Within PBEsol, Pt2Ag3 [R-3m] is found to have a bulk modulus of 182 GPa.
Within EAM (force field), tetragonal Cu4Au [#87] is found to have a bulk modulus of 103 GPa.
Within PBEsol, ScGeTe [P4/nmm] is found to have a bulk modulus of 74 GPa.
Within PBEsol, rhombohedral Sn4MgSe5 [#166] is found to have a bulk modulus of 57 GPa.
Within PET-OMAD-S (machine-learned potential), Zr3Pd4Bi2As2 [I-42m] is found to have a bulk modulus of 105 GPa.
Within MACE-MPA-0 (machine-learned potential), monoclinic Zn2Rb2OSe2 [#12] is found to have a bulk modulus of 26 GPa.
Within PBEsol, tetragonal InAlLa2Ca4O2 [#139] is found to have a bulk modulus of 61 GPa.
Within PBEsol, hexagonal RhTiGe [#189] is found to have a bulk modulus of 194 GPa.